Computed values

- vacancy-ordered double perovskite cesium tin(IV) chloride: PBEsol polycrystalline Poisson's ratio ν (Hill average) 0.266, longitudinal sound velocity vl (polycrystalline) 2.321 km/s, transverse sound velocity vt of the polycrystalline aggregate 1.310 km/s, elastic-constant Debye temperature TD 138.5 K
- CdZnGa4O8 (F-43m): PBEsol polycrystalline Poisson's ratio ν (Hill average) 0.339, longitudinal sound velocity vl (polycrystalline) 6.465 km/s, transverse sound velocity vt of the polycrystalline aggregate 3.195 km/s, elastic-constant Debye temperature TD 480.4 K